DFT results

HISS predicts that interstitial hydrogen close to the interface between Al₂O₃ and Al₀.₂₅Ga₀.₇₅N(0001) (5.0 Å into the Al0.25Ga0.75N from interface 2, the N face, (000-1), of Al0.25Ga0.75N against Al2O3, bonded to 1 Ga + 1 N at charge +1, bonded to 1 Al + 2 Ga at charge -1) (remark: one site in one model; a metastable level in HSE06; the same calculation in HSE06 missed its lab check) has a +1/0 trap level above the Al₀.₂₅Ga₀.₇₅N valence band edge of 4.31 eV and a 0/-1 trap level above the Al₀.₂₅Ga₀.₇₅N valence band edge of 2.45 eV.
HSE06 predicts that a near-interface N dangling bond with mixed back bonds (two Al, one Ga) for SiO₂ on polar-oriented Al₀.₂₅Ga₀.₇₅N (interface 2 (SiO₂ on N-polar Al₀.₂₅Ga₀.₇₅N(0001̄)), 1.0 Å into the Al₀.₂₅Ga₀.₇₅N) (remark: one site in one model; this method failed its lab check on Si and SiC) has a 0/-1 trap level above the Al₀.₂₅Ga₀.₇₅N valence band edge of 1.78 eV, a conduction band minimum of Al₀.₂₅Ga₀.₇₅N minus the (0/-1) charge transition level of 1.94 eV, a (0/-1) charge transition level above the VBM of amorphous SiO₂ of 2.67 eV and an energy from the 0/-1 transition level up to the amorphous SiO₂ CBM of 4.81 eV.